Relaxed structures from a DFT study of an O vacancy holding one H in amorphous In-Sn oxide (In:Sn = 5:1)

They can include metastable forms and reference structures, such as a clean host or a free molecule. Learned potentials proposed many of the starting structures, and made any amorphous part.

A periodic cell (HIn50O94Sn10, charge +1), relaxed in r2SCAN:
155
Lattice="12.6684 0 0 0 12.6684 0 0 0 12.6684" pbc="T T T"
Sn 10.128 11.042 0.033
O 6.655 5.635 0.138
In 7.87 3.918 0.174
In 7.644 7.527 0.34
In 3.025 11.668 0.497
O 6.62 0.014 0.627
O 3.606 9.576 0.581
O 9.289 9.198 0.661
O 12.115 7.719 0.802
In 1.519 5.834 0.883
O 12.16 4.724 1.041
In 4.701 5.017 1.02
O 6.115 8.822 1.16
O 1.1 1.694 1.298
In 7.057 10.697 1.251
In 5.305 1.395 1.429
O 9.136 6.516 1.451
O 10.578 1.201 1.607
O 5.987 3.401 1.596
In 0.597 9.512 1.605
O 11.475 10.645 1.574
In 12.432 0.077 1.661
O 8.94 11.51 1.718
O 2.785 4.432 1.768
O 1.861 7.751 1.825
In 10.601 3.309 2.012
In 4.047 8.074 1.976
O 1.53 11.453 1.961
In 11.226 6.383 2.091
O 8.508 2.892 2.192
O 3.997 12.638 2.195
In 1.269 3.324 2.569
O 4.89 6.338 2.625
In 8.743 0.689 2.659
In 10.051 9.509 2.728
O 0.578 5.63 3.187
O 6.678 1.276 3.268
O 8.185 8.721 3.3
O 6.521 11.04 3.281
O 10.266 4.982 3.368
Sn 6.963 3.353 3.478
In 2.433 0.07 3.6
O 12.073 2.98 3.58
In 8.696 6.648 3.633
O 0.363 9.206 3.691
O 0.256 0.145 3.785
O 10.664 7.688 3.771
O 7.204 5.293 3.976
In 1.336 7.422 3.96
O 3.332 8.081 4.092
O 1.997 2.211 4.162
O 10.677 10.795 4.183
O 5.173 3.667 4.335
In 5.703 12.526 4.516
Sn 6.951 9.584 4.571
O 9.134 0.319 4.734
In 11.92 4.843 4.678
In 5.147 5.86 4.651
In 0.066 10.916 4.766
O 3.909 0.61 5.124
O 6.242 7.82 5.111
O 2.197 11.093 5.122
In 12.627 1.675 5.222
O 8.15 3.108 5.185
In 3.61 2.775 5.29
In 3.661 9.336 5.645
O 5.391 10.547 5.629
O 0.123 6.713 5.668
O 3.343 5.013 5.885
O 8.951 6.692 5.853
Sn 9.897 11.334 5.889
In 10.826 7.66 6.046
O 8.083 10.358 6.042
O 0.39 3.74 6.199
H 10.769 4.962 6.159
O 11.854 12.243 6.219
O 6.721 0.369 6.335
Sn 8.66 1.506 6.301
O 10.672 2.239 6.416
In 8.174 4.818 6.403
O 6.168 5.449 6.657
O 10.939 9.683 6.656
O 1.469 1.1 6.814
In 1.512 5.537 6.921
O 4.314 7.652 6.907
In 2.671 11.962 7.003
In 6.432 7.562 7.199
O 4.075 2.636 7.339
O 9.365 12.582 7.403
O 2.881 9.867 7.483
In 6.491 11.154 7.495
Sn 11.404 3.744 7.589
O 7.543 2.459 7.742
In 4.532 4.753 7.815
In 5.674 1.387 7.935
In 12.425 0.368 8.081
O 1.682 7.257 8.125
O 4.428 12.261 8.075
O 9.508 4.421 8.198
In 1.96 2.573 8.312
O 10.803 7.471 8.343
O 12.511 5.25 8.406
O 6.207 9.329 8.41
O 12.5 2.392 8.627
O 2.522 4.548 8.611
Sn 3.398 8.229 8.566
O 7.527 6.906 8.837
In 10.945 9.649 8.797
O 1.486 12.069 8.987
O 9.009 10.272 9.092
O 7.239 12.344 9.176
O 4.343 6.417 9.348
Sn 12.66 7.086 9.308
O 11.306 11.835 9.344
O 5.771 3.864 9.367
Sn 9.25 12.3 9.44
In 9.414 6.176 9.529
O 0.107 9.103 9.538
In 8.061 3.07 9.658
O 9.6 1.632 9.851
O 5.273 1.057 10.012
In 7.626 8.953 9.977
In 3.351 12.575 10.043
O 2.869 2.124 10.133
O 3.517 9.084 10.336
In 6.191 5.839 10.523
In 2.812 5.42 10.597
O 8.172 4.856 10.69
O 11.275 6.189 10.77
In 0.255 11.191 10.815
O 1.28 6.847 10.854
Sn 4.922 2.745 10.964
O 8.933 7.643 11.073
O 6.262 7.824 11.221
O 10.973 9.937 11.238
In 6.581 12.481 11.23
O 12.307 2.384 11.409
O 6.946 2.472 11.527
O 4.499 11.575 11.53
O 9.057 12.355 11.528
In 11.95 4.376 11.642
O 4.52 4.594 11.567
O 7.04 10.401 11.595
O 1.865 12.593 11.641
In 5.115 9.495 11.74
In 10.497 1.464 11.834
O 1.479 4.342 11.84
In 2.271 8.38 11.864
In 1.699 2.101 11.997
In 10.707 8.027 12.027
O 1.095 9.968 12.269
O 11.69 12.379 12.271
O 9.943 3.445 12.545
O 3.976 1.931 12.554
O 3.356 6.688 12.627

A periodic cell (HIn50O94Sn10, charge +1), relaxed in HSE06:
155
Lattice="12.6684 0 0 0 12.6684 0 0 0 12.6684" pbc="T T T"
Sn 10.12 11.088 0.059
In 7.888 3.911 0.18
O 6.683 5.617 0.166
In 7.638 7.524 0.341
In 3.003 11.639 0.486
O 3.601 9.552 0.575
O 6.54 12.625 0.574
O 9.267 9.255 0.659
O 12.064 7.799 0.79
In 1.559 5.804 0.931
O 12.17 4.789 1.021
In 4.735 5.005 1.039
O 6.124 8.819 1.149
In 7.059 10.693 1.246
O 1.087 1.736 1.296
In 5.311 1.375 1.417
O 9.147 6.559 1.447
O 5.999 3.373 1.621
In 0.577 9.534 1.586
O 11.466 10.683 1.575
In 12.454 0.106 1.666
O 10.616 1.219 1.671
O 8.914 11.559 1.721
O 2.823 4.397 1.775
O 1.833 7.759 1.81
In 10.635 3.322 2.01
In 4.017 8.082 1.992
O 1.513 11.459 1.962
In 11.236 6.42 2.055
O 3.953 12.652 2.128
O 8.542 2.9 2.224
In 1.324 3.307 2.602
O 4.848 6.343 2.644
In 8.809 0.71 2.708
In 10.056 9.517 2.722
O 0.632 5.65 3.178
O 6.726 1.247 3.258
O 10.317 5.003 3.329
O 8.204 8.706 3.3
O 6.479 10.98 3.273
Sn 6.992 3.324 3.485
In 2.483 0.075 3.614
O 12.116 3.005 3.58
In 8.734 6.639 3.607
O 10.691 7.707 3.74
O 0.377 9.24 3.675
O 0.305 0.183 3.796
O 7.254 5.271 3.964
In 1.337 7.462 3.951
O 3.3 8.204 4.079
O 2.028 2.227 4.206
O 10.704 10.816 4.159
O 5.218 3.679 4.339
In 5.773 12.493 4.53
In 11.956 4.869 4.646
In 5.21 5.836 4.646
Sn 6.952 9.539 4.552
In 0.094 10.955 4.721
O 9.137 0.326 4.776
O 4.011 0.672 4.992
O 6.262 7.79 5.131
In 0.029 1.711 5.226
O 8.133 3.086 5.234
O 2.207 11.147 5.169
In 3.674 2.773 5.287
O 0.126 6.71 5.642
In 3.691 9.387 5.676
O 5.461 10.518 5.665
O 9.011 6.67 5.797
O 3.367 5.014 5.902
Sn 9.953 11.347 5.87
In 10.844 7.662 6.028
O 8.162 10.326 5.954
H 10.762 4.907 6.106
O 0.38 3.745 6.184
O 11.865 12.213 6.232
O 6.722 0.305 6.368
Sn 8.661 1.496 6.355
In 8.191 4.844 6.366
O 10.674 2.182 6.482
O 10.928 9.669 6.644
O 6.182 5.444 6.662
O 1.426 1.092 6.855
In 1.517 5.513 6.913
O 4.309 7.7 6.922
In 2.476 11.875 7.14
In 6.392 7.547 7.228
O 4.096 2.634 7.332
In 6.79 11.086 7.449
O 9.312 12.518 7.411
O 2.81 9.82 7.494
Sn 11.391 3.753 7.562
O 7.502 2.357 7.795
In 4.535 4.726 7.815
In 5.613 1.286 7.935
In 12.326 0.424 8.09
O 1.64 7.244 8.085
O 4.182 12.377 8.144
O 9.491 4.423 8.153
In 1.962 2.559 8.319
O 10.778 7.46 8.323
O 12.488 5.257 8.363
O 6.289 9.337 8.373
O 12.49 2.428 8.624
O 2.513 4.53 8.606
Sn 3.337 8.184 8.567
O 7.518 6.895 8.841
In 10.924 9.648 8.764
O 8.994 10.257 9.093
O 1.342 12.068 9.053
O 7.225 12.292 9.183
O 4.325 6.395 9.321
Sn 12.632 7.068 9.286
O 11.251 11.843 9.334
O 5.768 3.892 9.388
In 9.408 6.169 9.516
Sn 9.229 12.287 9.477
O 0.034 9.062 9.552
In 8.029 3.059 9.657
O 9.574 1.621 9.857
O 5.292 1.071 10.032
In 7.617 8.926 9.985
O 2.861 2.139 10.143
In 3.296 12.621 10.079
O 3.511 9.006 10.336
In 6.198 5.82 10.517
In 2.821 5.412 10.602
O 8.186 4.849 10.668
O 11.275 6.191 10.752
O 1.295 6.844 10.79
In 0.212 11.218 10.831
Sn 4.948 2.76 10.977
O 8.937 7.643 11.074
O 6.257 7.788 11.224
In 6.492 12.399 11.199
O 10.969 9.999 11.264
O 12.309 2.429 11.412
O 6.948 2.524 11.539
O 4.439 11.527 11.491
O 9.049 12.357 11.54
In 11.981 4.414 11.643
O 4.534 4.608 11.581
O 6.997 10.36 11.566
In 5.091 9.449 11.737
O 1.852 12.627 11.674
In 10.508 1.495 11.804
O 1.495 4.355 11.855
In 2.236 8.359 11.863
In 1.705 2.129 12.009
In 10.69 8.088 12.004
O 1.109 9.986 12.25
O 11.675 12.427 12.284
O 3.997 1.958 12.547
O 9.948 3.434 12.573
O 3.322 6.68 12.634

A periodic cell (In50O95Sn10), relaxed in r2SCAN:
155
Lattice="12.6684 0 0 0 12.6684 0 0 0 12.6684" pbc="T T T"
O 3.418 6.664 0.016
Sn 10.146 11.045 0.056
In 7.873 3.883 0.183
O 6.664 5.623 0.196
In 7.64 7.518 0.348
In 3.046 11.68 0.497
O 3.625 9.58 0.611
O 6.596 12.631 0.619
O 9.269 9.233 0.7
In 1.556 5.808 0.91
O 12.042 7.803 0.886
O 12.202 4.729 1.021
In 4.723 5.004 1.05
O 6.128 8.812 1.18
O 1.119 1.674 1.277
In 7.122 10.669 1.251
In 5.326 1.371 1.432
O 9.175 6.556 1.438
O 10.608 1.202 1.615
O 6.008 3.373 1.602
In 0.615 9.53 1.583
O 11.487 10.662 1.59
In 12.445 0.074 1.671
O 8.965 11.547 1.717
O 2.805 4.401 1.8
O 1.853 7.757 1.787
In 10.627 3.301 2
In 4.048 8.06 2.003
O 1.542 11.46 1.959
In 11.263 6.362 2.106
O 8.532 2.872 2.192
O 3.995 12.644 2.209
In 1.297 3.274 2.566
In 8.793 0.68 2.703
O 4.866 6.314 2.674
In 10.141 9.443 2.761
O 0.566 5.692 3.157
O 6.715 1.257 3.267
O 10.27 4.955 3.323
O 8.215 8.718 3.294
O 6.565 11.053 3.268
Sn 7.005 3.325 3.489
In 2.438 0.045 3.636
O 12.107 2.99 3.574
In 8.704 6.645 3.593
O 0.254 9.208 3.636
O 0.239 0.167 3.792
O 7.235 5.288 3.93
O 10.636 7.602 3.869
In 1.295 7.48 3.983
O 3.258 8.164 4.052
O 2.014 2.198 4.182
O 10.665 10.798 4.188
O 5.205 3.619 4.317
In 5.727 12.525 4.518
Sn 7.004 9.611 4.555
In 11.95 4.863 4.659
In 5.191 5.778 4.669
O 9.172 0.308 4.765
In 0.063 10.918 4.754
O 3.937 0.602 5.126
O 5.999 7.966 5.055
O 2.144 11.114 5.118
In 12.643 1.695 5.247
O 8.167 3.099 5.202
In 3.639 2.752 5.301
O 5.442 10.594 5.625
O 0.217 6.726 5.694
In 3.989 9.071 5.689
O 3.384 4.981 5.877
Sn 9.927 11.292 5.926
O 8.596 6.978 5.953
O 8.107 10.345 6.054
O 0.375 3.775 6.199
O 10.583 5.198 6.212
In 10.731 7.482 6.162
O 6.749 0.358 6.335
Sn 8.689 1.496 6.324
O 11.857 12.191 6.253
O 10.688 2.255 6.437
In 8.396 4.854 6.366
O 6.285 5.377 6.621
O 10.91 9.589 6.662
O 1.496 1.075 6.81
In 1.545 5.546 6.937
O 4.449 7.411 7.016
In 2.707 11.847 6.981
In 6.682 7.481 7.101
O 4.121 2.638 7.341
O 3.079 9.742 7.42
O 9.382 12.555 7.423
In 6.512 11.132 7.496
Sn 11.396 3.798 7.608
O 7.574 2.391 7.784
In 4.605 4.783 7.803
In 5.694 1.367 7.925
In 12.467 0.357 8.088
O 4.444 12.229 8.066
O 1.756 7.223 8.218
In 1.992 2.566 8.285
O 6.277 9.248 8.321
O 9.524 4.329 8.398
O 10.804 7.431 8.427
O 12.573 5.23 8.492
O 12.532 2.393 8.599
O 2.581 4.532 8.594
Sn 3.513 8.151 8.606
In 10.963 9.615 8.787
O 7.548 6.848 8.906
O 1.528 11.988 8.945
O 9.034 10.235 9.12
O 7.255 12.288 9.187
O 11.339 11.808 9.346
O 5.797 3.852 9.383
O 4.363 6.366 9.449
Sn 0.029 7.069 9.364
O 0.124 9.086 9.549
Sn 9.269 12.265 9.455
In 9.426 6.13 9.624
In 8.098 3.057 9.671
O 9.617 1.589 9.872
O 5.289 1.031 9.997
In 7.621 8.912 9.966
In 3.364 12.546 10.02
O 2.884 2.096 10.115
O 3.555 9.056 10.357
In 2.825 5.37 10.602
In 6.201 5.811 10.563
O 8.158 4.82 10.782
O 11.294 6.19 10.836
In 0.261 11.151 10.813
O 1.293 6.81 10.941
Sn 4.943 2.714 10.961
O 8.922 7.63 11.122
O 6.261 7.808 11.239
In 6.59 12.459 11.229
O 10.99 9.924 11.269
O 12.326 2.366 11.393
O 6.958 2.421 11.54
O 4.502 11.556 11.52
O 9.066 12.33 11.539
In 11.989 4.358 11.633
O 4.535 4.547 11.604
O 7.053 10.374 11.583
O 1.871 12.565 11.616
In 10.517 1.449 11.834
In 5.136 9.488 11.777
O 1.518 4.296 11.851
In 2.322 8.35 11.903
In 1.717 2.068 11.974
In 10.683 8.028 12.069
O 1.129 9.944 12.254
O 11.711 12.372 12.273
O 3.992 1.875 12.542
O 9.967 3.428 12.55

A periodic cell (HIn50O94Sn10, net moment 1 μB), relaxed in r2SCAN:
155
Lattice="12.6684 0 0 0 12.6684 0 0 0 12.6684" pbc="T T T"
Sn 10.172 10.884 0.071
In 7.753 3.819 0.235
O 6.624 5.596 0.208
In 7.591 7.487 0.315
In 3.025 11.557 0.449
In 1.413 5.894 0.533
O 3.875 9.537 0.453
O 9.322 9.11 0.649
O 12.297 7.553 0.706
O 6.712 12.639 0.73
O 12.124 4.574 0.911
In 4.628 4.977 0.966
O 9.213 6.499 1.293
In 6.983 10.617 1.347
In 5.333 1.343 1.441
O 1.223 1.625 1.384
O 6.248 8.669 1.441
O 2.638 4.462 1.463
O 10.533 1.128 1.629
O 5.956 3.372 1.638
In 12.421 0.079 1.705
O 2.025 7.742 1.716
In 0.63 9.458 1.661
O 11.484 10.54 1.653
O 8.943 11.377 1.821
O 1.497 11.486 1.931
In 10.512 3.27 1.976
In 11.312 6.269 2
In 4.218 8.117 1.989
O 4.008 12.572 2.101
O 8.459 2.817 2.276
In 1.135 3.464 2.426
O 4.765 6.244 2.621
In 8.698 0.601 2.722
In 9.963 9.565 2.774
O 0.536 5.599 3.119
O 6.647 1.239 3.327
O 10.21 4.976 3.28
In 2.391 0.288 3.381
In 8.726 6.642 3.444
O 8.167 8.714 3.423
O 6.507 10.955 3.411
O 11.987 3.04 3.527
O 10.762 7.698 3.497
Sn 6.93 3.326 3.559
O 0.572 9.191 3.738
O 0.158 0.197 3.826
In 1.523 7.342 3.844
O 1.958 2.381 4.018
O 7.212 5.322 3.994
O 3.466 8.143 4.064
O 5.15 3.744 4.365
O 10.782 10.436 4.439
In 5.716 12.506 4.608
In 11.859 4.923 4.669
In 5.124 5.949 4.661
O 9.229 0.25 4.792
Sn 6.922 9.488 4.757
In 0.233 10.942 4.773
O 2.362 11.316 4.801
O 3.92 0.765 5.007
In 12.576 1.858 5.159
In 3.514 2.899 5.226
O 8.039 3.125 5.297
O 5.978 7.888 5.425
In 3.532 9.554 5.549
O 0.371 6.851 5.554
O 8.911 6.955 5.559
In 10.918 7.704 5.638
O 5.353 10.622 5.738
O 3.268 5.081 5.878
H 10.842 5.723 5.922
Sn 9.947 11.18 6.04
O 0.145 3.861 6.235
In 8.055 5.142 6.19
O 8.049 10.383 6.163
Sn 8.701 1.489 6.344
O 6.753 0.451 6.394
O 11.899 11.917 6.37
O 1.342 1.271 6.549
O 10.659 2.256 6.532
O 6.008 5.548 6.673
In 2.813 12.377 6.693
In 1.418 5.581 6.923
O 10.856 9.356 6.904
O 2.165 10.323 7.056
O 3.855 8.263 7.216
O 3.939 2.53 7.258
O 9.455 12.512 7.469
In 6.429 11.201 7.593
O 9.495 4.88 7.673
In 5.795 7.562 7.65
In 4.465 4.605 7.786
O 7.783 2.31 7.949
Sn 11.259 3.727 7.879
In 12.454 0.376 8.019
In 5.755 1.55 7.995
O 4.509 12.284 7.971
O 1.482 7.3 8.215
O 12.34 5.419 8.305
In 1.978 2.443 8.37
Sn 2.454 9.007 8.479
O 2.417 4.532 8.56
O 1.81 0.051 8.696
O 12.562 2.361 8.676
O 6.181 9.433 8.68
O 7.492 6.912 8.852
In 11.293 9.648 8.935
O 5.655 3.473 9.167
O 4.563 6.236 9.201
O 9.274 10.1 9.225
O 7.358 12.152 9.296
O 11.49 11.782 9.41
Sn 12.6 7.013 9.48
O 0.69 9.609 9.495
Sn 9.351 12.117 9.486
In 9.299 5.859 9.604
In 8.345 2.873 9.838
O 10.421 3.905 9.784
O 5.369 0.925 10.026
O 9.746 1.352 9.963
In 7.757 8.846 9.952
In 3.453 12.61 9.981
O 2.98 2.179 10.201
O 3.403 9.201 10.202
In 2.879 5.44 10.483
In 6.151 5.839 10.547
O 7.92 4.71 10.693
O 11.242 6.217 10.823
Sn 4.954 2.647 10.927
O 1.295 6.908 10.929
In 0.324 11.215 10.999
O 8.916 7.473 11.078
O 6.241 7.821 11.259
In 5.146 9.585 11.341
O 11.18 9.749 11.3
In 6.701 12.451 11.315
In 11.797 4.14 11.441
O 4.602 4.526 11.474
O 4.536 11.605 11.498
O 12.347 2.173 11.646
O 6.984 2.303 11.566
O 1.378 4.328 11.571
O 9.112 12.171 11.61
O 1.911 12.561 11.559
O 7.073 10.335 11.723
In 2.432 8.4 11.902
In 10.494 1.315 11.958
In 1.77 2.114 12.038
In 10.659 7.864 12.118
O 3.405 6.592 12.394
O 1.271 9.982 12.398
O 11.706 12.243 12.377
O 4.022 1.932 12.581
O 9.803 3.303 12.566

A periodic cell (HIn50O94Sn10, net moment 1 μB), relaxed in HSE06:
155
Lattice="12.6684 0 0 0 12.6684 0 0 0 12.6684" pbc="T T T"
O 3.995 1.87 0.035
Sn 10.193 10.954 0.111
In 7.68 3.769 0.22
O 6.608 5.588 0.231
In 7.624 7.482 0.315
O 3.771 9.511 0.474
In 3.049 11.542 0.523
O 12.253 7.623 0.601
O 9.394 9.134 0.632
In 1.395 6.045 0.668
O 11.729 4.6 0.761
O 6.708 12.639 0.764
In 4.691 4.92 1.058
O 2.651 4.425 1.263
O 6.198 8.707 1.299
O 1.276 1.546 1.413
O 9.065 6.398 1.367
In 6.997 10.648 1.364
In 5.347 1.299 1.52
O 10.598 1.125 1.713
O 6.048 3.319 1.66
O 2.056 7.841 1.724
In 0.587 9.452 1.657
O 11.475 10.611 1.707
In 12.431 0.065 1.751
In 11.18 6.312 1.854
O 8.936 11.384 1.882
In 10.535 3.287 1.952
In 4.223 8.172 2.038
O 1.505 11.434 1.957
O 4.008 12.539 2.183
In 1.321 3.411 2.376
O 8.562 2.736 2.464
O 0.501 5.752 2.654
O 4.665 6.24 2.673
In 9.892 9.55 2.731
In 8.802 0.604 2.816
O 6.671 1.156 3.377
O 12.181 3.116 3.357
O 10.302 5.002 3.378
In 8.694 6.569 3.442
O 10.661 7.708 3.37
O 8.082 8.651 3.401
O 6.404 10.861 3.394
In 2.413 0.143 3.483
Sn 7.006 3.215 3.634
In 1.599 7.366 3.736
O 0.48 9.121 3.771
O 0.163 0.162 3.855
O 2.075 2.363 4.04
O 7.219 5.212 4.012
O 3.452 8.351 4.021
O 5.181 3.605 4.293
In 12.038 5.038 4.525
O 10.686 10.197 4.534
In 5.721 12.421 4.643
In 5.208 5.808 4.708
Sn 6.829 9.397 4.733
In 0.156 10.899 4.804
O 9.252 0.211 4.886
O 2.242 11.267 4.944
In 0.103 1.942 5.006
O 3.913 0.661 5.085
O 1.191 5.924 5.08
In 3.631 2.803 5.314
O 8.099 3.046 5.383
O 5.904 7.796 5.445
O 8.871 6.877 5.512
In 10.641 7.967 5.524
In 3.539 9.485 5.7
O 5.345 10.534 5.738
H 11.672 6.57 5.842
O 3.597 4.944 5.983
O 12.289 3.705 6.071
O 7.98 10.326 6.073
Sn 9.855 11.148 6.06
In 8.143 5.062 6.21
O 6.73 0.393 6.417
O 11.801 11.783 6.422
Sn 8.635 1.405 6.483
O 1.202 1.208 6.585
O 6.163 5.461 6.74
In 2.781 12.395 6.792
In 1.803 5.765 6.973
O 10.555 9.392 7.011
O 10.53 1.979 7.062
O 3.732 7.989 7.289
O 2.457 10.358 7.269
O 3.935 2.405 7.355
O 1.021 7.717 7.48
O 9.235 12.348 7.537
O 9.649 4.944 7.609
In 6.5 11.13 7.569
In 5.801 7.464 7.685
In 12.133 0.605 7.871
Sn 11.295 3.738 7.891
In 4.632 4.493 7.859
O 7.646 2.276 8.009
O 4.611 12.131 7.974
In 5.701 1.376 8.145
O 12.599 5.333 8.169
In 2.037 2.403 8.547
O 2.549 4.572 8.525
Sn 2.368 8.88 8.544
O 6.267 9.348 8.574
O 12.638 2.45 8.729
O 2.036 0.251 8.775
O 7.584 6.911 8.876
In 11.282 9.821 8.879
Sn 12.593 7.061 9.095
O 4.7 6.168 9.206
O 5.626 3.362 9.3
O 0.646 9.806 9.423
O 9.249 10.143 9.382
O 11.433 11.944 9.38
O 7.262 12.257 9.379
In 9.297 5.86 9.584
Sn 9.276 12.147 9.58
O 10.48 4.014 9.806
In 8.193 2.817 9.896
O 1.784 7.347 9.932
In 3.532 12.025 9.908
O 9.677 1.401 9.998
In 7.752 8.815 9.963
O 5.024 0.883 10.111
O 3.423 9.64 10.147
O 2.767 2.777 10.495
In 2.863 5.4 10.499
O 11.253 6.504 10.5
In 6.157 5.806 10.633
O 7.918 4.682 10.689
Sn 4.79 2.633 11.021
In 0.29 11.259 10.979
O 8.889 7.453 11.181
O 6.235 7.813 11.24
O 11.174 9.917 11.287
In 11.834 4.255 11.367
In 6.593 12.487 11.369
O 1.022 5.162 11.467
O 1.988 12.45 11.534
O 6.836 2.245 11.567
O 4.595 4.559 11.581
In 5.187 9.532 11.578
O 12.419 2.297 11.708
In 2.376 8.501 11.703
O 7.1 10.356 11.745
O 4.609 11.562 11.679
O 9.142 12.235 11.683
In 10.55 1.369 11.937
In 10.727 8.009 11.925
In 1.775 1.843 12.078
O 3.207 6.714 12.228
O 1.169 9.942 12.369
O 11.75 12.32 12.397
O 9.602 3.126 12.595

A periodic cell (HIn50O94Sn10, charge -1), relaxed in r2SCAN:
155
Lattice="12.6684 0 0 0 12.6684 0 0 0 12.6684" pbc="T T T"
In 7.942 3.803 0.081
O 6.669 5.513 0.137
Sn 10.005 11.125 0.059
O 3.769 6.85 0.234
In 7.616 7.444 0.356
In 3.058 11.706 0.404
O 3.624 9.652 0.568
O 6.396 12.602 0.591
In 1.489 5.805 0.661
O 9.084 9.382 0.717
O 0.814 1.78 1.137
In 4.65 5.043 1.056
O 12.181 4.715 1.196
O 6.173 8.816 1.168
In 7.102 10.704 1.239
O 11.548 8.133 1.375
In 5.128 1.33 1.491
O 5.769 3.325 1.644
O 9.117 6.517 1.561
O 1.628 7.722 1.587
In 0.517 9.609 1.551
O 11.375 10.783 1.604
O 8.854 11.777 1.594
In 12.317 0.136 1.761
O 2.665 4.622 1.838
O 1.47 11.565 1.786
In 4.278 8.063 1.906
O 8.432 2.98 2.076
In 10.627 3.336 2.065
O 4.073 12.364 2.225
O 10.655 1.305 2.274
In 11.304 6.344 2.344
In 1.341 3.225 2.514
In 10.168 9.317 2.723
In 8.73 0.757 2.76
O 4.912 6.252 2.79
O 6.659 1.207 3.214
O 8.164 8.692 3.326
O 6.607 11.008 3.294
O 2.795 2.045 3.356
Sn 6.881 3.278 3.394
In 2.444 12.622 3.536
O 10.251 4.872 3.562
O 0.382 5.881 3.575
In 8.612 6.622 3.645
O 0.271 9.235 3.591
In 1.511 7.594 3.744
O 3.37 8.617 3.67
O 0.289 0.158 3.828
O 12.363 3.065 3.842
O 10.49 7.605 4.019
O 7.228 5.174 4.071
O 10.632 10.645 4.247
O 5.243 3.461 4.517
In 5.699 12.45 4.456
Sn 6.894 9.522 4.557
In 5.119 5.594 4.726
O 9.111 0.165 4.769
In 0.03 10.888 4.752
In 11.868 4.813 4.915
O 8.168 2.898 4.988
O 5.999 7.833 5.103
O 2.103 11.073 5.071
O 3.93 0.445 5.213
In 3.468 2.634 5.249
In 12.365 1.532 5.339
In 3.927 8.746 5.605
O 5.297 10.453 5.634
O 1.846 7.495 5.808
O 3.359 4.849 5.898
Sn 9.8 11.213 5.914
O 8.52 6.742 5.978
O 1.608 2.007 6.083
H 11.594 6.402 6.054
O 8.001 10.178 6.112
In 8.082 4.602 6.219
O 11.857 12.205 6.24
O 6.74 0.221 6.274
Sn 8.586 1.407 6.256
O 10.554 2.355 6.31
In 10.376 7.684 6.317
O 6.153 5.262 6.672
In 3.119 11.782 6.695
O 12.623 4.449 6.825
O 10.717 9.688 6.861
In 1.718 5.738 6.986
O 4.467 7.279 7.033
In 6.688 7.312 7.147
Sn 1.054 8.898 7.347
O 4.118 2.504 7.353
O 3.03 9.641 7.405
O 9.378 12.544 7.378
In 6.456 10.97 7.51
O 7.428 2.422 7.598
In 4.531 4.587 7.834
In 5.691 1.233 7.873
O 9.32 4.383 7.884
Sn 11.179 3.392 7.982
In 1.958 2.355 8.141
O 4.624 12.012 8.086
O 12.535 1.914 8.229
In 12.533 12.451 8.187
O 1.975 0.025 8.264
O 6.026 9.101 8.423
O 2.407 4.46 8.543
O 1.906 7.378 8.478
O 10.523 7.518 8.509
Sn 3.879 8.118 8.722
O 7.541 6.813 8.975
In 10.9 9.479 9.036
O 0.195 10.365 9.04
O 7.169 12.313 9.096
O 8.963 10.25 9.151
O 5.779 3.858 9.435
Sn 9.153 12.293 9.383
In 7.909 3.145 9.501
O 4.351 6.245 9.469
O 9.461 1.733 9.587
O 11.268 4.484 9.583
O 11.158 12.245 9.707
In 9.683 6.03 9.75
In 3.378 12.58 9.909
O 5.243 1.069 9.954
In 7.613 8.822 9.99
O 2.861 2.138 10.079
O 3.563 9.089 10.382
In 2.618 5.325 10.476
In 6.202 5.791 10.585
O 8.223 4.764 10.723
Sn 4.817 2.702 10.996
O 12.35 2.316 11.101
In 0.067 11.23 11.053
O 8.849 7.637 11.213
O 6.19 7.796 11.249
In 6.549 12.518 11.213
O 10.943 9.891 11.282
In 10.55 1.452 11.413
O 1.365 6.713 11.387
O 4.446 11.59 11.418
O 1.781 12.489 11.404
O 6.859 2.412 11.52
O 11.057 6.189 11.467
O 7.021 10.419 11.517
O 8.966 12.441 11.451
In 11.9 4.315 11.618
O 4.336 4.524 11.608
O 1.436 4.174 11.817
In 5.143 9.536 11.758
In 1.61 2.015 11.876
In 2.398 8.345 11.995
In 10.611 8.003 12.229
O 0.973 9.803 12.207
O 11.531 12.494 12.399
O 3.838 1.731 12.531
O 10.037 3.214 12.568
